At the binary-encounter-Bethe (BEB) theory on Hartree-Fock orbitals with an ωB97M-V threshold level, gaseous BBr3 (name: boron tribromide) (remark: not checked against measurements) shows a Maxwellian electron-impact ionization rate coefficient at Te = 2 eV of 2.9e-16 m³/s, a Maxwellian electron-impact ionization rate coefficient at Te = 3 eV of 2.7e-15 m³/s, a Maxwellian electron-impact ionization rate coefficient at Te = 5 eV of 1.9e-14 m³/s and a Maxwellian electron-impact ionization rate coefficient at Te = 10 eV of 9.7e-14 m³/s. At the binary-encounter-Bethe (BEB) theory on Hartree-Fock orbitals with an ωB97M-V threshold level, gaseous AlCl(NEt2) (name: chloro(diethylamido)aluminium) (remark: not checked against measurements) shows a Maxwellian electron-impact ionization rate coefficient at Te = 2 eV of 6.9e-16 m³/s, a Maxwellian electron-impact ionization rate coefficient at Te = 3 eV of 4.5e-15 m³/s, a Maxwellian electron-impact ionization rate coefficient at Te = 5 eV of 2.7e-14 m³/s and a Maxwellian electron-impact ionization rate coefficient at Te = 10 eV of 1.3e-13 m³/s. At the binary-encounter-Bethe (BEB) theory on Hartree-Fock orbitals with an ωB97M-V threshold level, gaseous Rh(CO)(PH3) (name: carbonyl(phosphine)rhodium) (remark: not checked against measurements; Hartree-Fock's electronic state may differ from DFT's) shows a Maxwellian electron-impact ionization rate coefficient at Te = 2 eV of 6.9e-16 m³/s, a Maxwellian electron-impact ionization rate coefficient at Te = 3 eV of 4.1e-15 m³/s, a Maxwellian electron-impact ionization rate coefficient at Te = 5 eV of 2.2e-14 m³/s and a Maxwellian electron-impact ionization rate coefficient at Te = 10 eV of 9.8e-14 m³/s. According to binary-encounter-Bethe (BEB) theory on Hartree-Fock orbitals with an ωB97M-V threshold, gaseous ZrCl(OMe)2 (name: chlorodimethoxozirconium) (remark: not checked against measurements; Hartree-Fock's electronic state may differ from DFT's) has a Maxwellian electron-impact ionization rate coefficient at Te = 2 eV of 7.7e-16 m³/s, a Maxwellian electron-impact ionization rate coefficient at Te = 3 eV of 4.2e-15 m³/s, a Maxwellian electron-impact ionization rate coefficient at Te = 5 eV of 2.3e-14 m³/s and a Maxwellian electron-impact ionization rate coefficient at Te = 10 eV of 1.1e-13 m³/s.